First-principles data

When tunisite (NaCa2Al4(CO3)4(OH)8Cl) is calculated with r²SCAN+rVV10, the bulk modulus B0 is 78 GPa.